Calculated properties

Crystal, Symmetry, Case, Functional, Effective mass of electrons [m_e]
trigonal ordered Mg0.5Cd0.5Te, #156, "biaxial ε_∥ = -0.75%, (0001) plane", r2SCAN meta-GGA, 0.15
monoclinic HfPtS4, #10, -, rev-vdW-DF2, 0.43